Simulation summary

| Compound | Symmetry | System | Functional | Remark | Result |
|---|---|---|---|---|---|
| double perovskite Cs2AgInBr6 | - | pressure: 4.5 GPa | PBE | without LO-TO splitting | highest Γ-point phonon frequency 202 cm-1 |
| γ-Fe2SiO4 | No. 227 | (001) plane strained biaxially by +3% | PET-OMat-S (machine-learned potential) | - | strain energy 8.201 meV per atom; direction-averaged in-plane stress σip (positive for tension) 4.376 GPa |
| Cl2 Cs1 Na1 | No. 166 | (0001) plane strained biaxially by -1.5% | PBE | - | low-frequency dielectric constant 7.2 |
| WTaAg2 | Imm2 | at 3 GPa | r2SCAN | - | average volume per atom 17.1 A^3/atom |